Formula  Case  Functional  Hirshfeld spin population on each methoxo ligand
gaseous MoO2(OMe)2⁻  doublet, anion of: dimethoxodioxomolybdenum  ωB97X-D3(BJ)  0.07